Sc5Si2Te (No. 140) by r2SCAN => slope of ln(magnetic moment) vs. ln(volume) 0.12, bulk modulus 82.2 GPa
Ir2CoGa (Fm-3m) by r2SCAN => slope of ln(magnetic moment) vs. ln(volume) 0.70, bulk modulus 256 GPa
Ca8AgAl2 (No. 71) by r2SCAN => slope of ln(magnetic moment) vs. ln(volume) 2.41, bulk modulus 25.2 GPa
V3NiRu4 (No. 139) by r2SCAN => slope of ln(magnetic moment) vs. ln(volume) 6.22, bulk modulus 263 GPa
TaNb2Fe8Al (No. 156) by r2SCAN => slope of ln(magnetic moment) vs. ln(volume) 1.39, bulk modulus 168 GPa
CrHfN2 (I41/amd) by r2SCAN => slope of ln(magnetic moment) vs. ln(volume) 0.82, bulk modulus 238 GPa
YMnRuP2 (No. 119) by r2SCAN => slope of ln(magnetic moment) vs. ln(volume) 1.13, bulk modulus 139 GPa
MoCr8 (No. 139) by r2SCAN => slope of ln(magnetic moment) vs. ln(volume) 1.94, bulk modulus 113 GPa
Ti2RhPt9 (No. 123) by r2SCAN => slope of ln(magnetic moment) vs. ln(volume) 7.19, bulk modulus 254 GPa
Sr2Mn3As2O2 (No. 139) by r2SCAN => slope of ln(magnetic moment) vs. ln(volume) 0.34, bulk modulus 66.8 GPa
LuMn6Ge6 (No. 191) by r2SCAN => slope of ln(magnetic moment) vs. ln(volume) 0.99, bulk modulus 136 GPa
V5Mn4Pd (P4/mmm) by r2SCAN => slope of ln(magnetic moment) vs. ln(volume) 1.93, bulk modulus 98.1 GPa
Mg5MnPt6 (No. 71) by r2SCAN => slope of ln(magnetic moment) vs. ln(volume) 0.23, bulk modulus 142 GPa
ordered Ca2Ga0.5Al0.5 (No. 216) by r2SCAN => slope of ln(magnetic moment) vs. ln(volume) -0.21, bulk modulus 30.4 GPa
VZn2Ga (No. 123) by r2SCAN => slope of ln(magnetic moment) vs. ln(volume) 5.26, bulk modulus 110 GPa
Co5B2P (No. 140) by r2SCAN => slope of ln(magnetic moment) vs. ln(volume) 2.23, bulk modulus 211 GPa